{"formula": "(100) Na2InGaSe4 surface", "sg": "I-4, No. 82", "case": "6.7 Å slab", "xc": "PBEsol", "electron affinity χ [eV]": 4.22}
{"formula": "Zr2Ni2Si3", "sg": "P21/m, No. 11", "case": "Zr-site Hf (Hf(Zr)) (9-fold site), 1 out of 8", "xc": "r2SCAN", "cell length a [Å]": 3.859, "lattice constant b [Å]": 6.404, "c [Å]": 8.499, "average nearest-neighbor distance at the 9-coordinate dopant site [Å]": 2.874, "ΔV_atom/V_atom [%]": -0.281}
{"formula": "Ni3InSnS2", "sg": "R-3m, No. 166", "case": "neutral Sn on the In site (Sn(In)), 28-atom simulation cell", "xc": "SCAN", "D(E) averaged from about 0.4 eV below to about 0.4 eV above E_F [states/eV per atom]": 0.447}
{"formula": "(110) SrMgLaIn surface", "sg": "P4mm, No. 99", "case": "13.9 Å slab", "xc": "PBEsol", "surface energy per unit area [J m⁻²]": 0.69}
{"formula": "(11-20) IrCo surface", "sg": "P-6m2, No. 187", "case": "7.9 Å slab", "xc": "r2SCAN", "D(E) averaged from about 0.2 eV below to about 0.2 eV above E_F [states/eV per atom]": 0.917, "spin polarization near E_F [%]": -31.30, "max. atomic spin moment m_s [Bohr magnetons]": 2.264}
{"formula": "(11-20) SrPtSb surface", "sg": "P-6m2, No. 187", "case": "6.8 Å slab", "xc": "rev-vdW-DF2", "remark": "doubtful: it includes the strain energy of another functional's geometry", "surface energy per unit area [J m⁻²]": 0.99}
{"formula": "La2Pd2Au3", "sg": "C2/m, No. 12", "case": "neutral Pd on the Au site (Pd(Au)) (12-fold site), pure-element reservoirs, 28-atom supercell", "xc": "HSE06", "remark": "doubtful: it includes the strain energy of another functional's geometry", "formation enthalpy [eV]": -0.16}
{"formula": "Rb5TlCl2Br4", "sg": "Cm", "xc": "HSE06", "excess enthalpy over a mechanical mixture of P-3m1 Tl3ClBr2 and P-3m1 Rb3ClBr2 [meV per atom]": 0.944}
{"formula": "Ca2CoPt3Si4", "sg": "P-4m2, No. 115", "case": "neutral native Ca interstitial (Ca(i)), 30-atom simulation cell", "xc": "PBEsol", "D(E) averaged from about 0.4 eV below to about 0.4 eV above E_F [states/eV per atom]": 0.442, "spin polarization near E_F [%]": 0.69, "max. atomic spin moment m_s [Bohr magnetons]": 0.201}
{"formula": "In2Sn2O7", "sg": "C2/m, No. 12", "xc": "r2SCAN", "heat of formation [eV/atom]": -1.72}
{"formula": "Ta4NbW3Ir2", "sg": "Amm2, No. 38", "xc": "rMS-RPBEl", "calculated bandgap energy [eV]": 0.00}
{"formula": "U4SbPN4", "sg": "Cmmm, No. 65", "xc": "rVV10", "heat of formation [eV/atom]": -1.33}
{"formula": "(11-20) GeHfO3 surface", "sg": "R3m, No. 160", "case": "5.8 Å slab", "xc": "r2SCAN", "E_vac − E_VBM [eV]": 6.42}
{"formula": "(101) GdFe2B2 surface", "sg": "I4/mmm, No. 139", "case": "10.0 Å slab", "xc": "HSE06", "calculated bandgap energy [eV]": 0.00}
{"formula": "Ba5Rh2Au", "sg": "Fmmm, No. 69", "case": "neutral missing Rh atom (v(Rh)) (site 2 of 2), 32-atom simulation cell", "xc": "HSE06", "D(E) averaged from about 0.4 eV below to about 0.4 eV above E_F [states/eV per atom]": 0.562}
{"formula": "A15 Nb3Ge", "case": "Ge-site Ta (Ta(Ge)), 1 out of 8", "xc": "LDA", "remark": "doubtful: it includes the strain energy of another functional's geometry", "ΔE_sub [eV]": 0.59}
{"formula": "(100) Na2CdSiSe4 surface", "sg": "I-4, No. 82", "case": "13.4 Å slab", "xc": "PBEsol", "avg. NN distance r_NN [Å]": 2.463, "vertical distance between the film's topmost and bottommost nuclei [Å]": 12.82, "smallest interatomic separation [Å]": 2.218}
{"formula": "Zn2SnGeAsSb3", "sg": "P1, No. 1", "xc": "PET-OMat-S (machine-learned potential)", "transverse sound velocity v_t of the polycrystalline aggregate [km s⁻¹]": 2.111, "Debye temperature from elastic constants [K]": 226.3}
{"formula": "(100) Rh3Ga surface", "sg": "Pmmn, No. 59", "case": "4.4 Å slab", "xc": "r2SCAN", "calculated bandgap energy [eV]": 0.00}
{"formula": "(001) Mn5Ga6 surface", "sg": "Immm, No. 71", "case": "11.8 Å slab", "xc": "HSE12", "D(E) averaged from about 0.2 eV below to about 0.2 eV above E_F [states/eV per atom]": 0.268, "spin polarization near E_F [%]": -24.91, "max. atomic spin moment m_s [Bohr magnetons]": 4.333}
{"formula": "1T-PdTe2", "case": "Pd-site Ni (Ni(Pd)), 1 out of 9", "xc": "PBEsol+DMFT", "largest lasting magnetic moment of any d shell in the paramagnetic regime [Bohr magnetons]": 0.091, "largest instantaneous d-shell magnetic moment [Bohr magnetons]": 1.019}
{"formula": "full-Heusler Co2FeSi", "case": "Fe-site Ga (Ga(Fe)), 1 out of 8", "xc": "BEEF-vdW", "remark": "doubtful: it includes the strain energy of another functional's geometry", "ΔE_sub [eV]": 0.10}
{"formula": "InGa3As4", "sg": "Pm-3m, No. 221", "xc": "MACE-MPA-0 (machine-learned potential)", "heat of formation [eV/atom]": -0.02}
{"formula": "Cu2P", "case": "(111) film, about 12 Å thick, with Au for the outermost Cu", "xc": "HSE06", "remark": "doubtful", "vacuum work function [eV]": 4.53}
{"formula": "Ba3RuFe2O9", "sg": "P-3m1, No. 164", "xc": "r2SCAN", "net spin moment [μ_B/atom]": 0.79}
{"formula": "(010) Lu2S2Te surface", "sg": "Immm, No. 71", "case": "5.2 Å slab", "xc": "LDA", "E_vac − E_VBM [eV]": 5.88}
{"formula": "(101) D1a WNi4 surface", "case": "9.0 Å slab", "xc": "r2SCAN", "avg. NN distance r_NN [Å]": 2.433, "vertical distance between the film's topmost and bottommost nuclei [Å]": 8.135, "smallest interatomic separation [Å]": 2.407}
{"formula": "KRb2Ag3O6", "sg": "P2/m, No. 10", "xc": "PBEsol", "remark": "doubtful", "directionally averaged hole effective mass (harmonic mean) [mₑ]": 1.589}
{"formula": "HfZrSe10", "sg": "Amm2, No. 38", "xc": "SevenNet-l3i5+D3(BJ) (machine-learned potential)", "heat of formation [eV/atom]": -0.63}
{"formula": "Sn3Si5", "sg": "I-42m, No. 121", "case": "Sn-site In (In(Sn)) (site 2 of 2), 1 out of 15", "xc": "LDA", "remark": "doubtful", "ΔE_sub [eV]": 0.49}
{"formula": "Zr4SiC2", "sg": "P21/m", "case": "neutral Zr vacancy (4-fold site), 28-atom cell, from the pure elements", "xc": "HSE06", "remark": "doubtful: it includes the strain energy of another functional's geometry", "formation enthalpy [eV]": 6.43}
{"formula": "Mo2C", "sg": "Pbcn, No. 60", "case": "C-site Si (Si(C)), 1 out of 8", "xc": "r2SCAN", "D(E) averaged from about 0.4 eV below to about 0.4 eV above E_F [states/eV per atom]": 0.581}